Computed values

compound, space group, system, method, remark, magnetization M [μ_B/atom], lab value
MnFe3, P4/mmm, "(110) surface, 3.9 Å film", GGA-PBEsol, -, 3.00, -
AgCoY2, P4/mmm, -, GGA-PBEsol, doubtful, 0.12, -
Mn8N, Fm-3m, "(111) facet, film thickness 8.2 Å", HSE, "doubtful: the run may have ended in a false, metastable or unconverged electronic or spin state", 3.05, -
Bi2CuU, P4/nmm, -, WC, not the ground state, 0.60, -
CuAu2Ti, P4/mmm, -, LDA, -, 0.00, -
L12 NiFe3, -, "(111) facet, film thickness 8.0 Å", optB86b-vdW, -, 2.09, -
Co3Fe4, R-3m, "(0001) facet, film thickness 5.7 Å", r2SCAN+rVV10, -, 2.43, -
VPd7, I4/mmm, "(100) surface, 5.8 Å film", GGA-PBEsol, -, 0.07, -
Co3Ga2, P4/mmm, -, r²SCAN, doubtful, 0.59, -
Fe2MnF8, I-42m, "(101) facet, film thickness 8.7 Å", LDA+U, not the ground state, 1.36, -
Co5Fe, P-3m1, "(10-10) facet, film thickness 10.2 Å", GGA-PBEsol, "doubtful: the cells may differ in a second way, such as a distortion that only some of them made, so their differences needn't come from the stated change", 1.84, -
Fe2O3 (diiron trioxide), R-3c, -, r²SCAN, "doubtful: the run may have ended in a false, metastable or unconverged electronic or spin state", 0.40, "saturation moment per atom 0.002 μB (α (hematite), in a saturating field, along perpendicular to [111], weak ferromagnetic moment of canted antiferromagnet)"